Calculated properties

## YScAl2N4 (space group I-4m2)
MACE-MPA-0+D3(BJ) (machine-learned potential) results
remark: doubtful: the cell and its end members may not have kept one structure
energy of mixing from YSc3N4 and YAl3N4 in the I4/mmm structure: 4.350 meV/atom